DFT results

| Compound | Space group | System | Functional | Remark | Result |
|---|---|---|---|---|---|
| N-doped HfS2 (P3̅m1), 1.04% N_S, 3.1×10²⁰ cm⁻³ | - | bulk layered compound, periodic impurities in the neutral charge state, lattice vectors from r2SCAN+rVV10 before doping, SOC off | LAK on r²SCAN+rVV10 geometries | not checked against measurements | p/NA 1 |
| α-quartz SiO2 | P3221 | P on Si's site next to P on Si's site, net spin 0 μB at charge +2 and 1 μB at charge +1 | hybrid DFT (HSE06) | one charge is never the lowest (negative U); the pair isn't bound at some charges; one vibration describes it poorly; from an extrapolated curve; such barriers missed their lab check, and real ones can be far lower | ΔEb for electron capture, q = +2 (classical, from potential energy curves along the configuration coordinate) 0.02 eV; Marcus activation energy for electron capture by the defect in charge state +2 0.02 eV; Marcus-theory energy barrier to hole capture, initial charge +1 0.09 eV |
| GaP (F-43m) with Ge on 1.56% of the Ga sites (3.9×10²⁰ cm⁻³) | - | periodic array of neutral dopants, at the undoped r2SCAN lattice, no spin-orbit coupling | TASK on r²SCAN geometries | not checked against measurements; its carriers are neither clearly free nor bound | doping-induced valence band edge shift (aligned at the host cores) -0.015 eV; spectral weight PKm(k) of the valence band edge state 100 %; germanium character of the valence band edge 0.2 %; valence band edge spin splitting (minority minus majority) 0.001 eV |
| clean Ru(0001) | - | N atom (bonded to 2 C and Mo) of intact adsorbed Mo(NtBu)2(NMe2)2, surface concentration Γ = 0.63 nm⁻² | PBEsol ΔSCF on r²SCAN+rVV10 geometries | its lab check passed, but had no case like this; partly dissociated, with a bond stretched by over 18% | N 1s binding energy (referenced to the Fermi level, calibrated to one measured line) 397.95 eV |
| amorphous Ga-Zn oxide (Ga:Zn = 1:2) | - | H on metal at an O vacancy holding two H (charge 0) | HSE06 on r²SCAN geometries | such values missed their lab check, which had only other elements; a learned potential made the glass; some sites include a lasting rearrangement of the glass | average absolute value of C_Q(²H) across 14 sites 0.067 MHz; minimum magnitude of the ²H quadrupolar coupling constant C_Q over 14 sites 0.044 MHz; largest ²H NMR quadrupolar coupling magnitude C_Q in a set of 14 sites 0.103 MHz; standard deviation (1σ) of the magnitude of the ²H quadrupolar coupling constant C_Q over 14 sites 0.018 MHz; average of abs(C_Q) for hydrogen-2 over the 6 sites where it is bound to 1 Ga and 1 Zn 0.079 MHz; mean abs(C_Q) of ²H over 5 sites coordinated by 2 Zn 0.053 MHz |
| amorphous Al2O3 on amorphous SiO2 | - | O vacancy (charge 0; 3.1 Å into the amorphous SiO2 from the interface; nearest its centre are Si at 1.3 Å, Si at 1.4 Å and O at 2.3 Å) in a stack | PBEsol on HSE06 geometries | atoms' shifts narrowly missed their lab check; one small model of the interface | initial-state ΔBE(Si 2p) due to the defect (avg. of 2 atoms, 3.9 Å from defect center) 0.08 eV; initial-state shift in the 2p binding energy of one silicon atom caused by the defect centered 4.2 Å away 0.01 eV |
| reaction SiF3-OSn(OH)3 + H3PO4 (aqueous Si–O cleavage, Sn silicate cluster model) | - | 3 extra explicit H2O, [etchant] = 1 M, associative pathway | ωB97M-V/SMD//B3LYP-D4 | this method missed its lab check; includes the metal's uptake of water; the metal may hold too few waters; forms with a further bridge, which can be much lower, were left out | Gibbs free energy of the third intermediate (adduct) relative to the separated reactants at 25 °C -45.7 kJ/mol; free energy of the adduct INT4 relative to the isolated reactants at 25 °C -40.7 kJ/mol; Gibbs free energy of the fifth transition state (Si–O bond cleavage) relative to the separated reactants at 25 °C -17.3 kJ/mol; ΔG of the product complex vs. separated reactants (25 °C) -38.5 kJ/mol |
| aqueous cleavage of the Al-N bond of AlF2(H2O)-NHAl(OH)2(H2O) (a cluster model of AlN) by H2O2 (keeping its O-O bond) | - | with 3 extra explicit water molecules and 1 M etchant, route where the new group first attaches to the metal | PBE0-D3(BJ)/SMD//B3LYP-D4 | this method missed its lab check; the metal has fewer neighbors than in many solids, so may react far more easily than its film; the metal may hold too few waters; ωB97M-V's barriers on metals are below measured ones; forms with a further bridge, which can be much lower, were left out | ΔG‡(25 °C, largest rise from reactants or any earlier minimum) 60.1 kJ/mol; log10 of the Eyring rate constant per bond (s⁻¹) at 25 °C and 1 M etchant 2.3 |
| amorphous Ga-Zn oxide (Ga:Zn = 1:1) | - | Ga atom (neighbours O at 1.78, 1.82 and 1.85 Å; H at 1.66 Å; nearest metal Zn at 2.75 Å; 1.66 Å from the defect) at an O vacancy holding one H (charge +1; as H on metal; the missing O was bonded to 2 Ga and 1 Zn; nearest metals Ga at 1.8 Å, Ga at 1.9 Å, Zn at 2.6 Å, Zn at 2.9 Å and Ga at 3.3 Å) | LAK on r²SCAN geometries | such values missed their lab check; a learned potential made the glass; the sign means little, as η is near 1 | C_Q (e²qQ/h) of ⁷¹Ga 15.7 MHz; asymmetry parameter η of the electric field gradient tensor 0.93 |
| Si (silicon) | - | antimony-tellurium pair (Sb_Si–Te_Si), μ_tot(q = +3) = 0 μB, μ_tot(q = +2) = 1 μB | HISS | the pair isn't bound at some charges; this method missed its lab check | (3+/2+) triple donor level above the valence band 0.23 eV; (3+/2+) triple donor level below the conduction band 1.19 eV |
| monoclinic zirconia | P21/c | nitrogen-tantalum pair (N_O–Ta_Zr), energetically preferred configuration in each charge state | hybrid DFT (HSE06) | not checked against measurements | change in defect formation energy at -1.5% volumetric strain under hydrostatic deformation, charge state 0 -51 meV; change in defect formation energy at +1.5% volumetric strain under hydrostatic deformation, charge state 0 56 meV; strain-induced shift in formation energy under -2% in-plane biaxial strain on (001), charge state q = 0 -126 meV; strain-induced shift in formation energy under +2% in-plane biaxial strain on (001), charge state q = 0 130 meV; change in defect formation energy at -1% strain under uniaxial stress along [100], charge state 0 -15 meV; change in defect formation energy at +1% strain under uniaxial stress along [100], charge state 0 18 meV |
| In2O3 in the amorphous state | - | O atom (bonded to 3 In; 3.83 Å from the defect) at two interstitial H from a split H2 (charge 0; as one H on metal and a hydroxyl; the metals nearest to either H are In at 1.9 Å, In at 2.1 Å, In at 2.6 Å, In at 2.6 Å and In at 3.1 Å) | LAK on r²SCAN geometries | such values missed their lab check; a learned potential made the glass; includes a lasting rearrangement of the glass | ¹⁷O C_Q 2.54 MHz |
| W (tungsten) | Im-3m | ordered alloy with Ge substituting for 1 of 16 W atoms, charge-neutral W15Ge cell with Pm-3m symmetry, uniaxial tensile loading along [100], all other stress components relaxed to zero | DFT-PBEsol | - | tensile Cauchy stress σ at a strain of 15% 23.4 GPa; tensile Cauchy stress σ at a strain of 17.5% 21.3 GPa |
| ordered Mg0.5Zn0.5Se | P-4m2 | carbon incorporated on the magnesium sublattice, ordered phase of the alloy | DD-RSH-CAM | a further charge may be stable | most positive thermodynamically stable charge state 2 e; lowest thermodynamically stable charge state -2 e |
| formation of Pt(N(CH3)2)(CH3)(CO)2 and SiH3CH3 from Pt(CH3)2(CO)2 and SiH3N(CH3)2 by gas-phase ligand exchange | - | - | ωB97X-D3(BJ) | - | entropy of reaction at 298 K and 1 bar -27.8 J/(mol K); change in zero-point energy on reaction -0.5 kJ/mol |
| gas-phase ion-pair formation e⁻ + Fe(cod) → Fe⁻ + cod⁺ + e⁻ | - | cod: 1,5-cyclooctadiene | PBE0-D3(BJ)//ωB97X-D3(BJ) | not checked against measurements | minimum energy thermochemically required for the reaction at 0 K 9.19 eV |